Computed values

## Sc2VWC4 (P-6m2)
r2SCAN results
calculated E$_g$: 0.0 eV

## MnPdF$_6$ (R-3)
r2SCAN+U results
calculated E$_g$: 0.9 eV